Computed values

## (010) orthorhombic In2AlSb3 surface (Imm2, No. 44)
r2SCAN+rVV10 results
ionization energy: 4.83 eV

## Ta2WOs (Fm-3m), (110) surface
DFT (r2SCAN) results
workfunction: 4.80 eV

## FeIr3 (Pm-3m), double counting: fixed, bands: pbesol, kelvin: 600
PBEsol+DMFT at 600 K with a fixed double counting results
relative DMFT spectral weight of the magnetic ions at the poorer gap edge (taken as 0 for no gap or a gap set by a wide band): 0.00 %

## rhombohedral CdZnSeS (R3m, No. 160)
derived from AFQMC on cohesion (with the RPA's size correction) results
correlation part of the cohesive energy: 1.12 eV atom⁻¹

## tetragonal RhPt5 (P4/mmm, No. 123)
DFT (r2SCAN) results
largest local moment: 0.94 μ_B
saturation magnetization: 0.00 T
magnitude of the spin polarization at the Fermi level: 0.00 %
energy gain of the FM state over the most stable alternative spin configuration: -6 meV per magnetic atom

## trigonal Y6MgSi2S14 (P3, No. 143)
DFT (r2SCAN) results
net spin moment: 0.00 μ_B/atom

## (13-1) monoclinic Sc2Ti2O7 surface (C2/m, No. 12)
DFT (r2SCAN) results
specific surface energy: 1.16 J m⁻²

## monoclinic Cs4V2O7 (C2/m, No. 12)
r2SCAN+U results
volumetric mass density: 4.36 g/cc
energy above the convex hull of competing phases: -14 meV/atom

## monoclinic TaV5C4 (C2/m, No. 12)
the RPA on the bulk modulus (on r2SCAN's orbitals) results
RPA bulk modulus: 238 GPa

## wolframite-type MnMoO4 (P2/c)
spin-polarised G0W0@HSE06 (with r2SCAN+U's spin-orbit coupling added) results
CBM spin splitting (G0W0+SOC, HSE06 starting point): 0.00 eV
E_g (HSE06+G0W0+SOC): 2.85 eV
HSE06+G0W0+SOC energy of the lowest empty d level relative to the conduction band minimum: 0.00 eV

## monoclinic Ba2ScCl7 (P21, No. 4)
r2SCAN+rVV10 results
average volume per atom: 27.5 Å3/atom

## orthorhombic K2P2S6 (Immm, No. 71)
r2SCAN+rVV10 results
average volume per atom: 25.2 Å3/atom

## orthorhombic LiSCN (Pnma, No. 62)
DFT (r2SCAN) results
shear modulus μ: 13 GPa
tensile modulus: 32 GPa

## Ba2SrZn2P4 (C2/m)
an optimally tuned hybrid (PBE-based, with a spin-orbit correction) results
theoretical difference between the minimum direct gap and the fundamental gap with the optimally tuned hybrid functional: 0.07 eV

## (11-24) hexagonal Sc2Al surface (P63/mmc, No. 194)
DFT (r2SCAN) results
specific surface energy: 1.43 J m⁻²

## δ-YH2 (Fm-3m)
DFT (r2SCAN) results
enthalpy of formation: -0.80 eV atom⁻¹
observed: formation enthalpy = -221.8 kJ/mol, or -0.7663 eV/atom (cubic, 298 K)

## gamma-eucryptite (LiAlSiO4)
diffusion Monte Carlo on cohesion (with LDA's fixed nodes) results
diffusion Monte Carlo cohesive energy: 6.062 eV atom⁻¹

## YAlO3 (Pnma)
G0W0 with the Bethe-Salpeter equation (from r2SCAN) results
theoretical G0W0+BSE optical gap: 7.71 eV
G0W0-BSE energy of the first direct exciton: 7.71 eV
theoretical exciton binding energy included in the optical gap: 0.66 eV

## (211) tetragonal CaPt4Si2 surface (P42/mnm, No. 136)
DFT (r2SCAN) results
specific surface energy: 1.30 J m⁻²

## monoclinic La3Mn2S6Cl (P21, No. 4)
hybrid DFT (HSE06) results
theoretical band-gap energy: 2.89 eV

## trigonal BaCa2MgSi2O8 (P-3, No. 147)
DFT (r2SCAN) results
theoretical band-gap energy: 6.01 eV

## (20-1) monoclinic Mn2Fe3 surface (C2/c, No. 15)
DFT (r2SCAN) results
specific surface energy: 1.98 J m⁻²

## (221) tetragonal PH4Br surface (P4/nmm, No. 129)
r2SCAN+rVV10 results
specific surface energy: 0.33 J m⁻²

## trigonal Mg2SnF6 (P-31m, No. 162)
DFT (r2SCAN) results
net spin moment: 0.00 μ_B/atom

## hexagonal ZrFe5Si3 (P63/m, No. 176)
DFT (r2SCAN) results
B_0: 149 GPa

## tetragonal Ag2HgGeSe4 (I-42m, No. 121)
hybrid DFT (HSE06) results
theoretical direct gap E_g^dir: 0.51 eV
bandgap calculated with spin–orbit coupling (SOC): 0.42 eV

## ErPtSi (Pnma), (210) surface
DFT (r2SCAN) results
specific surface energy: 1.56 J m⁻²

## cubic Ti3Tc2Al (Fd-3m, No. 227)
DFT (r2SCAN) results
shear modulus μ: 17 GPa
tensile modulus: 50 GPa

## monoclinic GeAsSe (C2/m, No. 12)
AFQMC on cohesion (with the RPA's size correction) results
AFQMC atomization energy per atom: 3.356 eV atom⁻¹
correlation fraction of the cohesive energy (E_coh^corr/E_coh): 59 %

## H-phase Ti2AlC
DFT (r2SCAN) results
average volume per atom: 13.9 Å3/atom

## (100) orthorhombic MgNiGe surface (Pnma, No. 62), no spin
DFT (r2SCAN) results
workfunction: 3.29 eV

## orthorhombic CeHfNi2 (Amm2, No. 38)
DFT (r2SCAN) results
average volume per atom: 17.8 Å3/atom